Simulation summary

crystal, space group, system, method, remark, result
Ca3NAs, Pnma, "(001) surface, 13.3 Å film", HSE06, -, calculated band gap 0.95 eV
antifluorite K2S(111) surface, -, 12.9 Å thick film, r2SCAN, -, calculated smallest direct gap 2.646 eV
monoclinic CuAl3, C2/m, "neutral Cu-on-Al antisite defect (Cu_Al) (next to 9 Al and 3 Cu), 48-atom simulation cell", PBEsol, -, density of states within about 0.4 eV of the Fermi level 0.341 states/eV per atom
tetragonal GeO2(001) surface, -, 7.3 Å thick film, PBE+D3(BJ), doubtful: it includes the strain energy of another functional's geometry, surface energy 2.43 J/m²